Calculated properties

| Compound | Symmetry | System | Theory | Remark | Result |
|---|---|---|---|---|---|
| Hf6NS | P-31c | neutral krypton interstitial, 32 atoms per supercell, pure elements as reference | r2SCAN+D3(BJ)+SOC | doubtful: it includes the strain energy of another functional's geometry | formation energy 6.24 eV |
| ZrTiSe4 | P2/m | Gd substituting for Zr, 1 in 4 | BEEF-vdW | - | density of states within about 0.4 eV of the Fermi level 0.265 states/eV per atom; spin polarisation near the Fermi level 2.96 %; net spin moment of the cell 6.877 μB; largest spin moment on one atom 6.738 μB |
| SnRuCa | P4/nmm | - | PBEsol | - | density of states within about 0.2 eV of the Fermi level 0.395 states/eV per atom; shear modulus (Hill average) 30.47 GPa; Young's modulus (Hill average) 78.13 GPa; elastic constant C11 118.8 GPa; elastic constant C12 42.30 GPa; elastic constant C13 33.80 GPa |
| CuAl2 | - | (010) surface slab, t_film ≈ 8 Å, surface ∥ parent {110}_cubic | PBEsol | - | lattice constant a 4.596 Å; lattice constant b 6.661 Å; mean distance to the nearest neighbour 2.551 Å; height between the outermost atoms 7.051 Å |